Calculated properties

* O8PuTh3 [R-3m]: r²SCAN+U electrons per atom (filled shells, Pu 5f) 4.7, band centre from the valence band top (filled shells, Pu 5f) -1.28 eV, electrons per atom (filled shells, O 2p) 4.7, band centre from the valence band top (filled shells, O 2p) -2.35 eV
* H8KN4Y [C2/c]: r²SCAN electrons per atom (filled shells, H 1s) 0.4, band centre from the valence band top (filled shells, H 1s) -5.53 eV
* AuF5Li [P-1]: r²SCAN electrons per atom (filled shells, Au 5d) 8.3, band centre from the valence band top (filled shells, Au 5d) -4.24 eV, electrons per atom (filled shells, F 2p) 5.5, band centre from the valence band top (filled shells, F 2p) -3.01 eV
* K2S6Sb2U [C2/m]: r²SCAN+rVV10 electrons per atom (filled shells, K 3p) 6.0, band centre from the valence band top (filled shells, K 3p) -14.12 eV, electrons per atom (filled shells, U 6d) 2.4, electrons per atom (filled shells, U 5f) 2.9, band centre from the valence band top (filled shells, U 5f) -0.69 eV, electrons per atom (filled shells, Sb 5s) 1.9
* ScSe6Y3 [R-3]: r²SCAN+rVV10 electrons per atom (filled shells, Y 4d) 1.7, electrons per atom (filled shells, Sc 3d) 1.6, electrons per atom (filled shells, Se 4p) 4.8, band centre from the valence band top (filled shells, Se 4p) -1.88 eV
* potassium tetrafluoroferrate(III) [Pnma]: r²SCAN+U electrons per atom (filled shells, K 3p) 6.0, band centre from the valence band top (filled shells, K 3p) -9.73 eV, electrons per atom (filled shells, Fe 3d) 5.5, band centre from the valence band top (filled shells, Fe 3d) -5.14 eV, electrons per atom (filled shells, F 2p) 5.7, band centre from the valence band top (filled shells, F 2p) -2.15 eV
* Co3F12Rb2Zn [P-1]: r²SCAN+U electrons per atom (filled shells, Rb 4p) 6.0, band centre from the valence band top (filled shells, Rb 4p) -9.63 eV, electrons per atom (filled shells, Zn 3d) 9.9, band centre from the valence band top (filled shells, Zn 3d) -4.13 eV, electrons per atom (filled shells, Co 3d) 6.8, band centre from the valence band top (filled shells, Co 3d) -4.77 eV
* Zr2MoCu [Fm-3m]: r²SCAN electrons per atom (filled shells, Zr 4d) 3.1, band centre from the Fermi level (filled shells, Zr 4d) -2.00 eV, electrons per atom (filled shells, Mo 4d) 5.6, band centre from the Fermi level (filled shells, Mo 4d) -1.54 eV, electrons per atom (filled shells, Cu 3d) 9.6, band centre from the Fermi level (filled shells, Cu 3d) -3.44 eV